DFT results

At the RPBE//r2SCAN+rVV10 level, the reaction (O)2Si(OEt)2* + H2O → (O)2Si(OH)(OEt)* + EtOH (co-reactant's ligand exchange; following O-H* + Si(OEt)4 → O-Si(OEt)3* + EtOH and then O-H* + O-Si(OEt)3* → (O)2Si(OEt)2* + EtOH; the grafted Si is bonded to two O of the surface) on a-SiO2 slab with a surface OH concentration of 4.1 per nm² (1.45 nm² cell) (remark: r2SCAN+rVV10 missed its lab check on barriers; one patch of a glass that a learned potential made) shows an activation barrier (from the adsorbed state) of 1.74 eV, a transition-state energy (relative to the separated reactants) of 1.56 eV and a reverse barrier (from the adsorbed products) of 1.78 eV.